- gas-phase dissociative ionization e⁻ + TiCp(OH)3 → Ti(OH)3 + Cp⁺ + 2 e⁻: PBE0-D3(BJ)//ωB97X-D3(BJ) (remark: not checked against measurements) 0 K thermochemical threshold energy 11.11 eV
- gaseous WF4: ωB97M(2)//PBE0-D3(BJ) S–T gap (positive when the singlet is lower) 64.7 kJ/mol
- the reactant complex of the gas-phase ligand exchange Cu(acac)2 + SiH2Cl2 → Cu(acac)Cl + SiH2ClOC(CH3)(CHC(CH3)(O)), doublet; acac: acetylacetonate: PBE0-D3(BJ)//ωB97X-D3(BJ) (remark: not checked against measurements) ΔH_298 with respect to the isolated reactants -24.3 kJ/mol
- Al(CH2CHCH2)(CH3) on Al/Co-terminated CoAl(110): optB88-vdW//rev-vdW-DF2 (remark: the same calculation in rev-vdW-DF2 missed its lab check) formation energy referenced to solid Al and gas-phase CH4 and H2 1.27 eV
- stepped 4H-SiC(0001) surface with bilayer steps, H-terminated except at the reaction site, reaction SiH3* + H* → SiH2* + H2(g) (elimination from an adsorbed fragment; the group's H leaves with the other site's H, and its Si atom bonds to that site) at an atom of a step's edge and the lower terrace's nearest (C-SiH3 and Si-H), 2.62 nm² cell: r²SCAN+rVV10 bond distance of the new Si-Si bond in the product state 2.50 Å
- alpha-quartz SiO2 [P3_221], zinc-for-silicon substitution (ZnSi), charge -1, spin 1/2, about C2 symmetry, nucleus: Zn with 4 O at 1.84 to 1.86 Å, part of the defect, 1.84 Å from the atom with the most spin: PBEsol on HSE06 geometries ⁶⁷Zn quadrupolar coupling constant CQ -20.7 MHz, Voronoi spin population of the atom 0.158 electrons
- T-phase (P42/nmc) Hf0.5Zr0.5O2 (110) film with 6 layers of metal ions and vacuum on both sides, indexed on a 3.6 × 3.6 × 5.2 Å cell, Hf and Zr in alternate planes, with 4 H2O taken up on each face per 26 Å² cell: r²SCAN+rVV10 (remark: not checked against measurements; some molecules are loosely bound and turn easily; sensitive to the arrangement of H; the k-mesh can miss a band edge) mean electron affinity χ of the two faces, referenced to the bulk conduction band minimum 1.90 eV
- isolated slab with 10 metal-atom layers built from bulk ferroelectric Pca21 ZrO2 in the (111) orientation, polar axis c, bare: PBEsol on r²SCAN+rVV10 geometries (remark: not checked against measurements; includes the effect of the field from its faces' net charge) surface excess energy per unit area relative to the parent crystal, averaged over both sides 1.437 J/m², ΔE vs. bulk monoclinic (P21/c) 257.5 meV per cation